O substituting for N at the Σ5 (210)[001] symmetric tilt boundary in rocksalt TiN, one solute atom per 0.80 nm²; PBEsol (remark: not checked against measurements); solute segregation energy to the energetically preferred site from a substitutional site in bulk TiN (negative if bound) -0.37 eV